DFT results

Q: What does DD-PBE0 give for H interstitial in amorphous InGaZnO₄ (cooling rate 270 K/ps) (Δμ = 0 relative to ½H₂, EF = CBM, sample 5 with 168 atoms) (remark: a learned potential made the glass; not checked against measurements)?
A: The ΔEf of the most stable configuration among the sites, q = +1 is -0.60 eV and the E_form at the most stable site (q = -1, hydride only for q = -1) is -0.20 eV.